DFT results

| Formula | Symmetry | Case | Method | Remark | Result |
|---|---|---|---|---|---|
| Sr3AsCl3 | Pm-3m | - | DFT-PBEsol | - | lowest optical phonon at the zone centre (negative if imaginary) 59.84 cm⁻¹; mean electronic relative permittivity 4.517; long-wavelength refractive index (mean over directions) 2.125; birefringence (extraordinary less ordinary index) 0.000 |
| L10 NiFe | P4/mmm | +0.8% uniaxial strain along [001] | DFT-PBEsol | - | calculated band gap 0.00 eV |
| GeSi2O6 | C2 | -4.5% (001) biaxial strain | HSE06@PBE | - | calculated smallest direct gap 6.912 eV |
| TaMo | Cmmm | - | DFT-PBE | - | density 13.61 g/cm³; mean distance to the nearest neighbour 2.764 Å; lattice constant a 3.238 Å; lattice constant b 4.659 Å; lattice constant c 4.481 Å; mean distance from the Ta site to its 14 nearest neighbours 2.986 Å |
| W2MoSi6 | C222 | -3% (010) biaxial strain | DFT-PBEsol | - | lattice constant a 4.438 Å; lattice constant b 8.080 Å; lattice constant c 6.396 Å; density 9.153 g/cm³; mean distance to the nearest neighbour 2.487 Å; shortest distance from W to its first shell of neighbours 2.507 Å |
| LiLaVAs2 | Pmmm | - | DFT-PBEsol | - | lowest optical phonon at the zone centre (negative if imaginary) 122.0 cm⁻¹ |
| Ir4C | Pm-3m | - | PET-OMat-S (machine-learned potential) | - | volume 13.5 Å³ per atom |
| GeSiCSn | R3m | - | DFT-PBE | - | volume 19.0 Å³ per atom |
| LuAl3O6 | R3 | +2.25% (11-20) biaxial strain | DFT-PBEsol | - | calculated band gap 4.48 eV |
| Li8ZrO6 | R-3 | - | DFT-r2SCAN | - | calculated smallest direct gap 5.821 eV |
| Ta3SbO10 | Pm | +1.6% [100] uniaxial strain | TPSS | - | calculated band gap 2.00 eV |
| Cu2WS2Se2 | - | sheet, +0.8% biaxial strain in its plane | PW91 | doubtful | ionization potential 5.52 eV |